* cubic In2O3: PBEsol (partly with r2SCAN force constants) + Boltzmann transport (3- and 4-phonon and isotope scattering) (remark: not checked against measurements) phonon thermal conductivity at 200 K 22.3 W/(m·K), phonon thermal conductivity at room temperature 12.8 W/(m·K), phonon thermal conductivity at 400 K 9.20 W/(m·K), phonon thermal conductivity at 600 K 6.07 W/(m·K) [lab value: thermal conductivity 10 W/(m K) (ceramic, 298 K, approximate value)]
* pristine Ru(0001), band of the rock of NH2 bonded to two Ru (one mode per cell) at the reacting site after the step NH3 → NH2* + H* (NH3 dissociates at a bond to H), 1.0 nm² cell: rev-vdW-DF2 (remark: such values missed their lab check in r2SCAN+rVV10; the product may have lower forms) ω_harm 641 cm⁻¹
* gas-phase dissociation HfCp(NMe2)⁺ (rearranged) → HfCp + NMe2⁺: ωB97M-V//ωB97X-D3(BJ) (remark: not checked against measurements; a ground state's spin is unsure; the ion is taken intact, though it has a lower isomer) ΔE of dissociation at 0 K 7.13 eV
* monoclinic HfO2 in P21/c, P on Hf's site, charge -1, P relaxed off the site, no free-carrier scattering, 1e20 defects/cm³, averaged over directions: HSE06 (partly with r2SCAN force constants) + T-matrix and Boltzmann transport (remark: the same calculation in r2SCAN missed its lab check on dopants that give free carriers; the defect's scattering is probably a little low; the host's anharmonic force constants fit less well than usual) κph at room temperature for a 20 nm phonon-boundary scattering length 4.66 W/(m·K), κph at room temperature for a 100 nm phonon-boundary scattering length 7.01 W/(m·K), κph at room temperature for a 1000 nm phonon-boundary scattering length 9.71 W/(m·K)